Computed values

Cu in Fm-3m, substitutional-interstitial Mo-B pair (Mo on the Cu site), supercell, N_sites = 108 by r2SCAN (remark: not checked against measurements; the lone B has another site of nearly the same energy; only an order of magnitude, with no vibrational entropy) => log10 of the equilibrium association constant K = [XY]/([X][Y]) in dilute solution at 100 °C (pair and free-solute concentrations per host atom) 9.5, log10 of the equilibrium association constant K = [XY]/([X][Y]) in dilute solution at 400 °C (pair and free-solute concentrations per host atom) 5.7
Al in Fm-3m, substitutional-interstitial Mn-H pair (Mn on the Al site), supercell, N_sites = 108 by RPBE on rescaled r2SCAN geometries (remark: not checked against measurements; takes r2SCAN's k-mesh correction, which is too large for this functional; the functionals find different magnetic states; may not be converged with the k-mesh; only an order of magnitude, with no vibrational entropy) => log10 of the equilibrium association constant K = [XY]/([X][Y]) in dilute solution at 100 °C (pair and free-solute concentrations per host atom) 2.2, log10 of the equilibrium association constant K = [XY]/([X][Y]) in dilute solution at 400 °C (pair and free-solute concentrations per host atom) 1.7